Computed values

| Compound | Space group | Case | Theory | Remark | Result |
|---|---|---|---|---|---|
| Ga<sub>3</sub>ZnBa | I-4m2 | - | HSE | - | electronic density of states near the Fermi level (within about 0.2 eV) 0.290 states/eV per atom |
| Ni<sub>2</sub>TaSi<sub>2</sub> | I4/mmm | - | r²SCAN | without LO-TO splitting | top zone-centre optical mode 564 cm^-1 |
| Sr<sub>5</sub>BaSO<sub>3</sub>Te<sub>2</sub> | Cm | - | GGA-PBEsol | - | atomic volume 25 Å³ per atom |
| Bi<sub>2</sub>Ca<sub>3</sub>Ba<sub>2</sub>O<sub>2</sub> | P-4m2 | - | HISS+SOC | doubtful: the cell and its end members may not have kept one structure | mixing energy relative to Ba<sub>5</sub>Bi<sub>2</sub>O<sub>2</sub> and Ca<sub>5</sub>Bi<sub>2</sub>O<sub>2</sub> in the P4/mmm structure 59.05 meV/atom |
| AgKC<sub>2</sub> | P4/mmm | -2.25% biaxial strain parallel to (110), zero out-of-plane strain | HISS | - | calculated E<sub>g</sub>^dir 3.881 eV; E<sub>strained</sub> − E<sub>unstrained</sub> 13.53 meV/atom; mean in-plane normal stress in the tension-positive convention -4.228 GPa |
| Ca3In6Bi2Sb | C2/m | - | HSE | - | atomic volume 28 Å³ per atom |
| In<sub>3</sub>AlV<sub>2</sub>Hf | Fmm2 | - | LAK | doubtful: it includes the strain energy of another functional's geometry | enthalpy of formation 0.0 eV/atom |
| InNiRhHg | F-43m | using the MgRhNiIn cell parameters | r2SCAN+rVV10 | - | magnetization M 0.0 μ_B/atom |
| Au<sub>2</sub>Pd<sub>3</sub>Ca | P6/mmm | - | PBEsol+DMFT | - | largest lasting magnetic moment of any d shell in the paramagnetic regime 0.030 μB; largest instantaneous d-shell moment m<sub>inst</sub> 0.592 μB; quasiparticle mass enhancement 1.037 |
| Zn<sub>4</sub>Au<sub>4</sub>Ca<sub>2</sub>SrBa | C2/m | - | HSE | - | enthalpy of formation -0.6 eV/atom |
| ScTe (scandium monotelluride) | P4/nmm | - | GGA-PBEsol | - | enthalpy of formation -1.2 eV/atom |
| ZnCN2 | I-42d | - | GGA-PBEsol | - | lowest Γ-point phonon frequency excluding acoustic modes (imaginary reported as negative) 56.09 cm^-1 |